a freestanding (011)-oriented Hf₀.₅Zr₀.₅O₂ thin film 12 cation layers thick, cut from the ferroelectric orthorhombic Pca2_1 phase (P ∥ c, alternating Hf/Zr planes, 1 × (OH⁻ on the P+ face, H⁺ on the P− face) adsorbed per 37 Å²) was studied in PBEsol on r2SCAN+rVV10 geometries (remark: not checked against measurements; the bare film is only metastable), where its energy change from the bare film (per pair of charges put on the faces, taking up H2O, negative if favorable) equals -3.758 eV.